La2CoCuO6 (R-3), neutral Co-on-Cu antisite, 40-atom cell by r2SCAN (remark: doubtful: the cells may be in different spin or electronic states, so their differences needn't come from the stated change) -> DOS near EF (about ±0.4 eV) 0.221 states/eV per atom, degree of spin polarisation around EF -25.94 %, total magnetic moment per cell 7.676 μB, largest atomic spin magnetic moment 2.754 μB
CaZrCu2 (P4/mmm), Cu_Zr×, calculated in a cell of 32 atoms by vdW-DF2 -> DOS near EF (about ±0.4 eV) 0.797 states/eV per atom
Nb2C (Pnma), Sc_Nb (site 2 of 2), sublattice concentration 1/16 by HSEsol+SOC -> DOS near EF (about ±0.4 eV) 0.350 states/eV per atom
GdMnSi (P4/nmm) by HSE06 -> DOS near EF (about ±0.4 eV) 0.459 states/eV per atom, degree of spin polarisation around EF -19.15 %, largest atomic spin magnetic moment 7.333 μB
PdZn3 (C2/m) by GAM -> DOS near EF (about ±0.4 eV) 0.279 states/eV per atom
TiNi2Te3 (P21/m), Zr_Ti, sublattice concentration 1/4 by rVV10 -> DOS near EF (about ±0.4 eV) 0.849 states/eV per atom
Ti2HfCN2 (P-3m1), O_N (site 3 of 3), sublattice concentration 1/16 by r2SCAN -> DOS near EF (about ±0.4 eV) 0.336 states/eV per atom
Zr2Ti3NbN6 (Pmm2) by PBEsol -> DOS near EF (about ±0.4 eV) 0.410 states/eV per atom
TiV8Mo3 (P3m1), Nb_V (site 1 of 4), sublattice concentration 1/24 by r2SCAN -> DOS near EF (about ±0.4 eV) 0.739 states/eV per atom
Pt5AlSn (P4/mmm), Sn_Pt× (12-fold site), calculated in a cell of 28 atoms by PBEsol -> DOS near EF (about ±0.4 eV) 0.263 states/eV per atom
Ca2Pd9Bi (P4/mmm) by PBEsol -> DOS near EF (about ±0.4 eV) 0.688 states/eV per atom
AgTlRhF6 (P312), neutral Tl interstitial, 27-atom cell by HSE06 -> DOS near EF (about ±0.4 eV) 0.140 states/eV per atom, degree of spin polarisation around EF -99.96 %, total magnetic moment per cell 2 μB, largest atomic spin magnetic moment 0.413 μB